- MgZn5S3Se3 (P3m1): MACE-MPA-0 (machine-learned potential) V/N 22.5 Å3/atom
- AlN (aluminium nitride) (P4_2/mnm), (110) in-plane biaxial strain of -2%: HSE06 calculated band-gap energy 5.42 eV; vs expt.: unstrained AlN (hexagonal): band gap 6.2 eV (300 K, direct)
- BaSr4N2Te2 (C2/m): MACE-MPA-0 (machine-learned potential) isotropic shear modulus μ (Hill approximation) 12.44 GPa, isotropic Young's modulus in the Voigt–Reuss–Hill (VRH) scheme 31.82 GPa, ν_VRH 0.279, polycrystalline longitudinal elastic wave velocity v_l 3.066 km/s, speed of sound (shear waves, polycrystal) 1.697 km/s, Debye temperature from elastic constants 175.6 K
- ZrCu2Ni2Ga (Imm2): LDA D(E) averaged from about 0.2 eV below to about 0.2 eV above E_F 0.712 states/eV per atom
- Cs2NaLiTe2 (cesium sodium lithium telluride) (P-4m2): mTASK calculated minimum direct band gap 4.879 eV
- intermetallic V3W (Cmcm): HSE06 (remark: doubtful: this method may have relaxed the cell to another structure than the given one) D(E) averaged from about 0.2 eV below to about 0.2 eV above E_F 0.821 states/eV per atom
- intermetallic TaPd2Al (P4/mmm), +2% biaxial strain in (001), no Poisson relaxation: r2SCAN lowest zone-center optical phonon frequency (negative if imaginary) 106.7 cm^-1
- Al4GaN5 (aluminum gallium nitride) (Immm): OFR2 V/N 8.5 Å3/atom
- Nb4Au3 (P6/mmm): MACE-MPA-0 (machine-learned potential) formation energy 0.04 eV atom⁻¹
- Er4PSb3 (Cmmm): PET-OMat-S (machine-learned potential) V/N 27.3 Å3/atom
- YCoH6 (R-3m): PET-OMat-S (machine-learned potential) formation energy -0.36 eV atom⁻¹
- intermetallic Ti2NiAl8 (P4/mmm): MACE-MPA-0 (machine-learned potential) bulk modulus B 115 GPa